DFT results

Co4Cu3 (I4/mmm), -3% uniaxial strain along [100]
functional: DFT (r2SCAN)
density of electronic states g(E) within roughly 0.2 eV on either side of the Fermi level: 0.644 states/eV per atom
spin polarization P close to the Fermi level: -60.44 %
maximum site-projected spin moment: 1.793 μ_B

AgCuAl2S4 (silver copper aluminum sulfide) (I-42m), at 10 GPa
functional: SOGGA
effective mass of electrons: 0.24 m_e

GeSiO4 (I4_1md), -1.5% biaxial strain in the (001) plane
functional: DFT (r2SCAN)
computed direct gap E_g,dir: 4.218 eV

Fe2Ni5Pd5 intermetallic (Pmmm), Pmmm order with 33% unlike pairs
functional: BEEF-vdW
remark: doubtful: it includes the strain energy of another functional's geometry
relative energy taking the Pmmm atomic ordering with 67% unlike-species pairs as zero: 0.494 meV atom⁻¹

ScAl2Ga2N5 (Imm2)
functional: DFT (PBEsol)
remark: without LO-TO splitting
highest optical phonon frequency at Γ: 778 1/cm

Ru3Co2Rh3 intermetallic (Pmm2), at 7.5 GPa
functional: DFT (r2SCAN)
net spin moment: 0.54 μB/atom

La4PTe3 (R-3m)
functional: DFT-LDA
density of electronic states g(E) within roughly 0.2 eV on either side of the Fermi level: 0.550 states/eV per atom

MgTi2C (magnesium titanium carbide) (R-3m)
functional: SevenNet-0 (machine-learned potential)
bulk modulus B: 83 GPa

Zr3TaSe8 (zirconium tantalum selenide) (R-3m)
functional: r²SCAN+rVV10
formation energy: -1.38 eV/atom

YNbN2 (yttrium niobium nitride) (P3m1), P3m1 order with 25% unlike pairs
functional: PBEsol+DMFT
largest local d moment surviving at long times in the paramagnet: 0.074 μ_B
max. d-shell μ_inst: 1.595 μ_B
quasiparticle mass enhancement factor m*/m_b: 1.095

Sc6WO12 (scandium tungsten oxide) (R-3), +1% uniaxial strain along [1-100]
functional: SCAN0
computed E_gap: 5.72 eV

copper zinc tin sulphide (Pmn2_1), at 8 GPa
functional: PBEsol+D3(BJ)
computed direct gap E_g,dir: 0.368 eV